{"formula": "Pca2_1 Hf0.5Zr0.5O2 (111) slab in vacuum (5 cation layers)", "case": "polar c axis, alternating Hf/Zr planes, 1 × (F⁻ added to the positive face, O → F on the negative face) per 45 Å² surface cell", "xc": "r²SCAN+rVV10", "remark": "not checked against measurements", "surface stress along the cell's 7.14 Å edge (positive if tensile) [N/m]": 4.58, "surface stress perpendicular to the cell's 7.14 Å edge (positive if tensile) [N/m]": 3.17, "magnitude of the shear surface stress along the cell's 7.14 Å edge [N/m]": 0.17}